Task: estimate the DFT-LDA result for C54-TiSi$_2$.
Answer: density of states within about 0.2 eV of the Fermi energy 0.360 states/eV per atom